Calculated properties

| Compound | Symmetry | System | Functional | Remark | Result |
|---|---|---|---|---|---|
| SiC | F-43m | Ta on Si's site at the Si core of the Lomer edge dislocation, Burgers vector 1/2⟨110⟩, line along ⟨110⟩, glide plane (001), core structure: 5/7 ring, one defect per 12.3 Å of line | HSE06 on r2SCAN geometries | the same calculation in r2SCAN missed its lab check in Si; the crystal between the cell's cores is strongly sheared | binding energy to the dislocation (positive if they attract, charge +1) 1.47 eV |
| indium phosphide (InP) | F-43m | Mn on In's site at the P core of the 30° Shockley partial, Burgers vector 1/6⟨112⟩, line along ⟨110⟩, glide plane (111), core structure: glide set, with its core atoms paired along the line, one defect per 16.7 Å of line | HSE06 on r2SCAN geometries | the same calculation in r2SCAN missed its lab check in Si; includes the potential of a charged line, which depends on the cell | binding energy to the dislocation (positive if they attract, charge -1) 0.38 eV |
| silicon (Si) | Fd-3m | Nb on Si's site at the perfect 60° dislocation, Burgers vector 1/2⟨110⟩, line along ⟨110⟩, glide plane (111), core structure: glide set, with a 5/7 ring and its core atoms paired along the line, one defect per 15.4 Å of line | DFT-r2SCAN | this method missed its lab check | binding energy to the dislocation (positive if they attract, Fermi level 0.21 eV above the valence band) 1.88 eV; binding energy to the dislocation (positive if they attract, Fermi level 0.34 eV above the valence band) 1.75 eV |
| GaAs | F-43m | Sb on As's site at the As core of the 30° Shockley partial, Burgers vector 1/6⟨112⟩, line along ⟨110⟩, glide plane (111), core structure: glide set, with its core atoms paired along the line, one defect per 16.0 Å of line | dielectric-dependent r2SCAN hybrid on r2SCAN geometries | the same calculation in r2SCAN missed its lab check in Si | binding energy to the dislocation (positive if they attract, charge 0) 0.24 eV |